Calculated properties

| formula | symmetry | system | method | remark | result |
|---|---|---|---|---|---|
| Cs2GeF2Br2Cl2 | Fmmm | - | LC-ωPBE | - | theoretical electronic band gap 9.35 eV |
| La2Al3LuO9 | P3m1 | - | DFT-PBEsol | - | ΔHf -2.83 eV per atom |
| PuRhGa | P-62m | - | BLYP+SOC | not the ground state | DOS near EF (about ±0.2 eV) 2.089 states/eV per atom; max. atomic spin moment ms 4.487 μ_B; maximum absolute m_orb over all atomic sites 2.413 μ_B |
| ScAgHfSe4 | Imma | - | DFT-r2SCAN | - | average volume per atom 25.0 Å^3/atom |
| F6InSb | R-3 | - | PET-MAD-S 1.6 (machine-learned potential) | - | ΔHf -2.57 eV per atom |
| BeCd3S2Se2 | R3m | on the lattice of BeZn3S2Se2 | GW (G0W0@r2SCAN) | - | theoretical electronic band gap 2.63 eV |
| AsCrS4 | - | sheet | DFT-PBEsol | - | max. atomic spin moment ms 1.957 μ_B |
| Al2Ni | Fm-3m | on the lattice of PdAl2 | DFT-HSE06 | - | magnetization M 0.00 μB/atom |